Cs2MnSe2 (P4_2/m) by a learned potential, on slabs that it relaxed and DFT didn't → mean surface energy of the equilibrium shape, from slabs that a learned potential relaxed and DFT didn't 0.09 J/m², share of the equilibrium shape on its main form of face, from slabs that a learned potential relaxed and DFT didn't 76 %, flatness of the equilibrium shape, from slabs that a learned potential relaxed and DFT didn't 1, elongation of the equilibrium shape, from slabs that a learned potential relaxed and DFT didn't 5.77, sphericity of the equilibrium shape, from slabs that a learned potential relaxed and DFT didn't 0.66
CuAs2O4 (P42/mbc) by a learned potential, on slabs that it relaxed and DFT didn't → mean surface energy of the equilibrium shape, from slabs that a learned potential relaxed and DFT didn't 0.34 J/m², share of the equilibrium shape on its main form of face, from slabs that a learned potential relaxed and DFT didn't 61 %, flatness of the equilibrium shape, from slabs that a learned potential relaxed and DFT didn't 1, elongation of the equilibrium shape, from slabs that a learned potential relaxed and DFT didn't 2.75, sphericity of the equilibrium shape, from slabs that a learned potential relaxed and DFT didn't 0.80
SnO2 (tin dioxide) (P321) by a learned potential, on slabs that it relaxed and DFT didn't → mean surface energy of the equilibrium shape, from slabs that a learned potential relaxed and DFT didn't 1.68 J/m², share of the equilibrium shape on its main form of face, from slabs that a learned potential relaxed and DFT didn't 46 %, flatness of the equilibrium shape, from slabs that a learned potential relaxed and DFT didn't 1.05, elongation of the equilibrium shape, from slabs that a learned potential relaxed and DFT didn't 1, sphericity of the equilibrium shape, from slabs that a learned potential relaxed and DFT didn't 0.96
LaMoSbO6 (P2_1/m) by a learned potential, on slabs that it relaxed and DFT didn't → mean surface energy of the equilibrium shape, from slabs that a learned potential relaxed and DFT didn't 0.40 J/m², share of the equilibrium shape on its main form of face, from slabs that a learned potential relaxed and DFT didn't 50 %, flatness of the equilibrium shape, from slabs that a learned potential relaxed and DFT didn't 2.27, elongation of the equilibrium shape, from slabs that a learned potential relaxed and DFT didn't 1.03, sphericity of the equilibrium shape, from slabs that a learned potential relaxed and DFT didn't 0.78